First-principles data

According to r²SCAN (VASP, relaxed, arrangements: 3), the Si jump along O–Si(IV)–O around site 13 (120° and 151° Si–O–Si angles) in a-SiO2 containing a V_O defect has a reaction energy ΔE for the diffusion step of -0.07 eV.
At the HSE06 hybrid DFT level, the elementary boron diffusion step along Si⁰–Si³⁺–O in structure A of the (001)-oriented Si–SiO2 interface (+1 charge state, entry 5 with Si–Si = 2.33 Å and Si–O–Si = 131°) shows a reaction energy ΔE for the diffusion step of -0.06 eV.
At the r²SCAN (VASP, relaxed, cutoff ev: 650, mesh: 4) level, O moving by the Si⁰-Si²⁺-O route (entry no. 30, 2.39 Å Si-Si bond, 141° Si-O-Si bridge) in model A of the SiO2-on-Si(001) interface with +3.0% applied strain shows a reaction energy ΔE for the diffusion step of 5.08 eV.